PBEsol gives ordered Mg$_{0.125}$Cd$_{0.125}$Zn$_{0.75}$O (Imm2) a V/N of 12.9 Å³ per atom.